crystal; symmetry; theory; remark; result
cubic MgLi6Br6Cl2; Fm-3m; r2SCAN; without LO-TO splitting; top optical phonon 363 cm⁻¹
antifluorite Na2Te; -; r²SCAN+rVV10; -; calculated least direct gap 2.66 eV
monoclinic KNa2Nb2O14P3; C2/c; HSE06; -; calculated least direct gap 3.87 eV
RbLiF2; I-42d; r²SCAN, for one domain at 0 K; -; size of the longitudinal piezoelectric coefficient d along c 0.0 pC/N